Calculated properties

crystal  system  method  remark  log10 of the rate constant of crossing the barrier in s⁻¹ (from an intermediate, 25 °C)  log10 of the rate constant of crossing the barrier in s⁻¹ (from an intermediate, 250 °C)  log10 of the rate constant of crossing the barrier in s⁻¹ (from an intermediate, 600 °C)
a-SiO2 with 4.1 F atoms/nm²  etch step (*O)2SiF2 + HF(g) + NH3(g) → (*O)SiF3 + *OH + NH3(g) (HF breaking the Si-O back bond, with NH3 as the proton's relay; once the site has reacted with 1 HF), fourfold-coordinated Si, initially 1.56/1.57 Å from its F neighbors and 1.60/1.60 Å from its O neighbors, 1.60 Å bond dissociates, 1.45 nm² simulation cell  transition-state theory on HSE06-D3(BJ)//r²SCAN+rVV10 with a CCSD(T) cluster correction  r2SCAN+rVV10 missed its lab check on barriers; one patch of a glass that a learned potential made; one site of one small amorphous model; the products lie above the transition state; the surface is metastable, as it has a lower form  9.4  11.3  12.3